{"formula": "Cl2 O2 Pb2 Sr1", "sg": "C2/m", "xc": "r2SCAN+rVV10", "remark": "without LO-TO splitting", "top zone-centre optical mode [cm^-1]": 425}
{"formula": "Cr1 Fe3 Ni1 Pd1", "sg": "R3m", "xc": "AM05", "remark": "doubtful: it includes the strain energy of another functional's geometry", "E_mix (ref. CrPdNi4 and CrPdFe4, both F-43m) [meV atom⁻¹]": 20.07}
{"formula": "NbMo3", "sg": "P42/mmc", "xc": "optB88-vdW", "mean atomic volume [Å^3/atom]": 17}
{"formula": "Au1 Nb2", "sg": "P-1", "xc": "HSE06", "calculated energy gap [eV]": 0.0}
{"formula": "Ag1 Sc3 Se8 Y2", "sg": "R3m", "xc": "MACE-MPA-0 (machine-learned potential)", "remark": "without LO-TO splitting", "top zone-centre optical mode [cm^-1]": 262}
{"formula": "S1 Te2 Zn3", "sg": "P63mc", "xc": "Stillinger-Weber (force field)", "mean atomic volume [Å^3/atom]": 25}
{"formula": "Mg2 Ni1 Pd1", "sg": "Fm-3m", "xc": "vdW-DF2", "ΔH_f [eV per atom]": -0.5}
{"formula": "Ni6 Sb1 Sn1", "sg": "P-6m2", "xc": "HSE12", "density of electronic states g(E) within roughly 0.4 eV on either side of the Fermi level [states/eV per atom]": 0.342, "modulus of rigidity (Hill average) [GPa]": 73.40, "Hill-averaged Young's modulus [GPa]": 195.1, "maximum phonon frequency at Γ (simulation cell) [cm^-1]": 261.9, "E_mix (ref. Ni3Sn and Ni3Sb, both P63/mmc) [meV atom⁻¹]": -3.143, "Hill-averaged Poisson ratio": 0.329}
{"formula": "O4 Pb1 Zn2", "sg": "Cmmm", "xc": "HSE06", "density [g cm⁻³]": 7.575, "average nearest-neighbor distance ⟨d_NN⟩ [Å]": 1.982, "length of lattice vector a [Å]": 5.889, "b-axis lattice constant [Å]": 8.959, "unit-cell edge length c [Å]": 3.340, "mean Pb-site bond distance (CN = 6) [Å]": 2.186}
{"formula": "Cd1 Sc1 Zn1 Zr1", "sg": "P4mm", "xc": "optB86b-vdW", "density of electronic states g(E) within roughly 0.2 eV on either side of the Fermi level [states/eV per atom]": 0.895, "mean Fermi velocity ⟨v_F⟩ [10⁵ m/s]": 2.065}
{"formula": "As3 Ba1 W1", "sg": "C2/m", "case": "at a pressure of 1.5 GPa", "xc": "r2SCAN", "calculated energy gap [eV]": 0.0}
{"formula": "C2 Hf1 Zr1", "sg": "P4/mmm", "xc": "PBEsol", "isotropic aggregate V_P [km s⁻¹]": 7.059, "transverse elastic wave velocity in the polycrystal [km s⁻¹]": 4.304, "Debye temperature from elastic wave velocities [K]": 610.4}
{"formula": "Al4 In1 P5", "sg": "Imm2", "case": "shear strain of +4.5% between the [100] and [001] directions", "xc": "r2SCAN", "min. optical phonon freq. at Γ (imag. as negative) [cm^-1]": 77.47, "average electronic part of the relative permittivity": 7.760, "directionally averaged long-wavelength refractive index": 2.786}
{"formula": "Ge5 Pb2 Sn1", "sg": "Cmm2", "xc": "PBEsol", "ΔH_f [eV per atom]": 0.2}
{"formula": "SnGe4O9", "sg": "C2", "xc": "PBEsol", "static ε_r": 21}
{"formula": "Ge1 La2 Mg1 O6", "sg": "R-3", "case": "at a pressure of 15 GPa", "xc": "evGW0@r2SCAN", "calculated minimum direct energy gap [eV]": 7.281}